| formula | case | functional | remark | infrared band strength per cell, summed over the two in-plane axes [km/mol] |
|---|---|---|---|---|
| α-cristobalite SiO2(101) with 4.9 single silanols per nm² | band of the bend of OH bonded to Si (mixed with the Si-O stretch of O bonded to Hf and Si; one mode per cell) at the reacting site after the step O-Hf(OMe)3* → O-HfH(OMe)2* + H2C=O (earlier: Hf(OMe)4 monomer binds at O-H and loses OMe as MeOH), 1.6 nm² cell | DFT (PBEsol) | not checked against measurements; another conformer than in r2SCAN+rVV10; the product may have lower forms; rough, from few k-points | 24 |